DFT results

We ran r2SCAN on r2SCAN+rVV10 geometries on the 8-cation-layer α-Al$_{2}$O$_{3}$(01$\bar{1}$2) slab (corundum, R$\bar{3}$c) in vacuum (indexed on a 4.8 × 4.8 × 13.0 Å cell, 2×2 cell, bare, doped with 1 Y for Al per 97 Å² cell, dopants in the second cation layer) (remark: not checked against measurements) and found that its solution energy (taking up bixbyite Y2O3 and giving off corundum) is 1.871 eV per Y and its vacuum-level offset of the doped film minus that of the undoped film (dopant-side face relative to the opposite face) is 0.08 eV.
When a free-standing ($\bar{1}$11) slab of monoclinic (P21/c) Hf$_{0.5}$Zr$_{0.5}$O$_{2}$ with 6 cation layers (Hf and Zr in alternate planes, bare, doped with 2 Y for Hf and 1 O vacancy per 44 Å² cell, dopants in the second cation layer) is calculated with PBEsol on r2SCAN+rVV10 geometries (remark: not checked against measurements; includes a move of the O vacancy to the surface), the solution energy E$_{sol}$ with respect to C-type Y$_{2}$O$_{3}$ and monoclinic HfO$_{2}$ is 0.191 eV per Y and the vacuum-level offset of the doped film minus that of the undoped film (dopant-side face relative to the opposite face) is -0.71 eV.